## FrRbK2OCl2 (I4mm)
r2SCAN meta-GGA results
formation energy per atom: -1.75 eV/atom

## Zn$_2$InTi$_3$ (P4/mmm)
r2SCAN meta-GGA results
crystal density: 6.551 g/cm^3
mean nearest-neighbour (NN) spacing: 2.765 Å
a: 2.880 Å
unit-cell parameter c: 11.89 Å
mean bond length between the Zn site and its 12 nearest neighbours: 2.793 Å